Simulation summary

DFT-LDA gives polar orthorhombic (Pca21) ZrO2 with Ge on 3.12% of the cation sites and Sn on 3.12% of the cation sites (stress-free, one quasi-random Zr30GeSnO64 cell) a mean static k value at fixed strain of 24.9, an ε$_{aa}$(0) at fixed strain, a being the long axis of 20.8, a strain-clamped static dielectric constant ε$_{bb}$ of 26.7 and an ε$_{33}$^S (static, polar axis c) of 27.0.
r²SCAN+rVV10 with PBEsol's Born charges and ε∞ predicts that rutile TiO2 with 2 W for Ti and 1 Ti vacancy in 16 formula units (lowest arrangement found, stress-free, space group Fmmm, the ideal rutile cell's axes a ≤ b, single domain at 0 K and fixed strain) (remark: this method missed its lab check; functionals disagree on whether it's polar; undoped rutile TiO2 comes out much too soft) has a ⟨ε$_{s}$⟩ of 258, a total (electronic + ionic) dielectric constant along a of 192, an ε$_{b}$(0) of 192 and a static relative permittivity along the c axis of 391.
DFT-LDA predicts that Ca/Ta co-doped tetragonal ZrO$_{2}$ (P42/nmc) with 6.25% Ca and 12.5% Ta on the cation sites (zero stress, one Zr$_{26}$Ta$_{4}$Ca$_{2}$O$_{64}$ special quasirandom structure (SQS)) (remark: the same calculation in r2SCAN+rVV10 missed its lab check; the cell is held, and may deform if free; linear only in small fields; functionals disagree widely) has a mean static k value at fixed strain of 42.2, a minimum principal static dielectric constant (clamped, constant strain) of 24.3, an intermediate principal static dielectric constant (strain-clamped) of 47.0 and a highest principal static k value at fixed strain of 55.4.
HSE06 hybrid DFT gives Mg-Mo co-doped m-HfO$_{2}$ (P21/c), 6.25 cat% Mg and 6.25 cat% Mo (zero stress, one Hf$_{28}$Mg$_{2}$Mo$_{2}$O$_{64}$ special quasirandom structure (SQS)) a mean static k value at fixed strain of 19.1, a minimum principal static dielectric constant (clamped, constant strain) of 15.3, an intermediate principal static dielectric constant (strain-clamped) of 20.3 and a highest principal static k value at fixed strain of 21.8.
HSE06 hybrid DFT gives La-substituted polar orthorhombic Hf$_{0.25}$Zr$_{0.75}$O$_{2}$ with La on 12.5% of cation sites and 3.12% of the O sites vacant to compensate it (zero stress, one Zr$_{21}$Hf$_{7}$La$_{4}$O$_{62}$ special quasirandom structure (SQS)) (remark: the polar phase is strongly distorted) a mean static k value at fixed strain of 28.4, an ε$_{aa}$(0) at fixed strain, a being the long axis of 23.1, a strain-clamped static dielectric constant ε$_{bb}$ of 29.6 and an ε$_{33}$^S (static, polar axis c) of 32.5.
r²SCAN+rVV10 with PBEsol's Born charges and ε∞ predicts that In/F co-doped CaTiO$_{3}$ perovskite (1 In replacing Ti and 1 F replacing O per 8 f.u.) (minimum-energy configuration among those sampled, fully optimized, P1 symmetry, a ≤ b ≤ c in pseudocubic notation, monodomain, clamped-cell response at 0 K) (remark: this method missed its lab check; functionals disagree on how polar it is; the cell is polar, so this may be a frozen ferroelectric's response; r2SCAN+rVV10 overestimates undoped CaTiO3's permittivity) has a ⟨ε$_{s}$⟩ of 115, a total (electronic + ionic) dielectric constant along a of 119, an ε$_{b}$(0) of 142 and a static relative permittivity along the c axis of 84.7.
r2SCAN meta-GGA gives Sr-doped monoclinic Hf$_{0.25}$Zr$_{0.75}$O$_{2}$ (P21/c) with Sr on 6.25% of cation sites and charge-compensating vacancies on 3.12% of O sites (zero stress, one Zr$_{23}$Hf$_{7}$Sr$_{2}$O$_{62}$ special quasirandom structure (SQS)) a mean static k value at fixed strain of 19.7, a minimum principal static dielectric constant (clamped, constant strain) of 16.5, an intermediate principal static dielectric constant (strain-clamped) of 21.0 and a highest principal static k value at fixed strain of 21.7.
HSE06 hybrid DFT gives Al-W co-doped m-HfO$_{2}$ (P21/c), 12.5 cat% Al and 6.25 cat% W (zero stress, one Hf$_{26}$Al$_{4}$W$_{2}$O$_{64}$ special quasirandom structure (SQS)) a mean static k value at fixed strain of 19.7, a minimum principal static dielectric constant (clamped, constant strain) of 15.0, an intermediate principal static dielectric constant (strain-clamped) of 19.1 and a highest principal static k value at fixed strain of 24.9.
DFT-LDA gives polar orthorhombic (Pca21) ZrO2 with Mg on 6.25% of the cation sites and Nb on 12.5% of the cation sites (stress-free, one quasi-random Zr26Nb4Mg2O64 cell) a mean static k value at fixed strain of 26.3, an ε$_{aa}$(0) at fixed strain, a being the long axis of 22.5, a strain-clamped static dielectric constant ε$_{bb}$ of 28.6 and an ε$_{33}$^S (static, polar axis c) of 27.7.
DFT-LDA gives Pca2₁ ZrO$_{2}$ with Ca on 3.12% and W on 3.12% of the cation sites (zero stress, one Zr$_{30}$CaWO$_{64}$ special quasirandom structure (SQS)) a mean static k value at fixed strain of 25.1, an ε$_{aa}$(0) at fixed strain, a being the long axis of 21.8, a strain-clamped static dielectric constant ε$_{bb}$ of 27.2 and an ε$_{33}$^S (static, polar axis c) of 26.3.
DFT-LDA predicts that Pca2₁ Hf$_{0.5}$Zr$_{0.5}$O$_{2}$ with Sc on 9.38% and V on 9.38% of the cation sites (zero stress, one Hf$_{13}$Zr$_{13}$Sc$_{3}$V$_{3}$O$_{64}$ special quasirandom structure (SQS)) has a mean static k value at fixed strain of 36.5, an ε$_{aa}$(0) at fixed strain, a being the long axis of 36.4, a strain-clamped static dielectric constant ε$_{bb}$ of 42.9 and an ε$_{33}$^S (static, polar axis c) of 30.2.
r²SCAN+rVV10 predicts that La/P co-doped tetragonal HfO$_{2}$ (P42/nmc) with 3.12% La and 3.12% P on the cation sites (zero stress, one Hf$_{30}$LaPO$_{64}$ special quasirandom structure (SQS)) (remark: this method missed its lab check; the tetragonal cell is distorted, and is tetragonal only on average; linear only in small fields) has a mean static k value at fixed strain of 40.8, a minimum principal static dielectric constant (clamped, constant strain) of 21.7, an intermediate principal static dielectric constant (strain-clamped) of 47.2 and a highest principal static k value at fixed strain of 53.6.
DFT-LDA gives Ca/Zr co-doped SrTiO$_{3}$ perovskite (4 Ca replacing Sr and 4 Zr replacing Ti per 8 f.u.) (one stress-free quasi-random supercell, space group: P1, pseudocubic axes: a ≤ b ≤ c, single domain, temperature: 0 K, strain: fixed) (remark: the same calculation in r2SCAN+rVV10 missed its lab check; the perovskite cell's tilts and polarity may come from its cation order; the cell is polar, so this may be a frozen ferroelectric's response; omits the quantum motion that keeps real SrTiO3 non-polar) a ⟨ε$_{s}$⟩ of 67.5, a total (electronic + ionic) dielectric constant along a of 104, an ε$_{b}$(0) of 49.0 and a static relative permittivity along the c axis of 49.5.
DFT-LDA predicts that Pr-doped monoclinic Hf$_{0.5}$Zr$_{0.5}$O$_{2}$ (P21/c) with Pr on 18.8% of cation sites and charge-compensating vacancies on 4.69% of O sites (zero stress, one Hf$_{13}$Zr$_{13}$Pr$_{6}$O$_{61}$ special quasirandom structure (SQS)) has a mean static k value at fixed strain of 18.9, a minimum principal static dielectric constant (clamped, constant strain) of 16.5, an intermediate principal static dielectric constant (strain-clamped) of 19.2 and a highest principal static k value at fixed strain of 21.1.
HSE06 hybrid DFT gives Mg/W co-doped tetragonal Hf$_{0.5}$Zr$_{0.5}$O$_{2}$ (P42/nmc) with 6.25% Mg and 6.25% W on the cation sites (zero stress, one Hf$_{14}$Zr$_{14}$Mg$_{2}$W$_{2}$O$_{64}$ special quasirandom structure (SQS)) (remark: the same calculation in r2SCAN+rVV10 missed its lab check; the tetragonal cell is distorted, and is tetragonal only on average) a mean static k value at fixed strain of 43.7, a minimum principal static dielectric constant (clamped, constant strain) of 19.4, an intermediate principal static dielectric constant (strain-clamped) of 45.4 and a highest principal static k value at fixed strain of 66.4.
r2SCAN meta-GGA gives tetragonal (P42/nmc) ZrO2 with Sr on 3.12% of the cation sites, compensating vacancies on 1.56% of the O sites and uncompensated vacancies on 3.12% of the O sites (stress-free, one quasi-random Zr31SrO61 cell) (remark: the same calculation in r2SCAN+rVV10 missed its lab check; the tetragonal cell is distorted, and is tetragonal only on average; the atoms moved further after the cell was relaxed, which leaves some stress) a mean static k value at fixed strain of 39.1, a minimum principal static dielectric constant (clamped, constant strain) of 22.1, an intermediate principal static dielectric constant (strain-clamped) of 38.6 and a highest principal static k value at fixed strain of 56.5.